crystal  case  method  remark  NQCC C_Q for ¹⁷O [MHz]
a-InGaZnO4 obtained at a quenching rate of 270 K ps⁻¹  O atom (bonded to 1 In and 2 Ga; 3.17 Å from the defect) at an O vacancy holding one H (charge -1; as H on metal; the missing O was bonded to 2 In and 2 Ga; nearest metals Ga at 1.8 Å, Ga at 2.3 Å, In at 2.5 Å, Zn at 3.4 Å and In at 3.5 Å)  LAK on r2SCAN geometries  such values missed their lab check; a learned potential made the glass; the structure isn't a minimum in HSE06; it may ionize in a larger cell; metals trap two of the electrons, and in HSE06 such forms are almost never as stable as charge +1; includes a lasting rearrangement of the glass  5.81